First-principles data

compound	space group	method	result
HfScSi	Pmc2_1, orthorhombic	DFT-r2SCAN	formation energy per atom -0.63 eV atom⁻¹
Cu2Se3	P21/m	HSE06+D3	average volume per atom 21.5 Å³ per atom
Cu2RaO2	I4_1/amd, tetragonal	DFT-r2SCAN	formation energy per atom -1.42 eV atom⁻¹
WIn2CuO4	P-1, triclinic	DFT-r2SCAN	density ρ 8.19 g/cm³; signed distance to the hull of all other phases (positive above) 69 meV atom⁻¹; cohesive energy E_c 5.01 eV atom⁻¹; total DOS at the Fermi energy 0.08 per eV per atom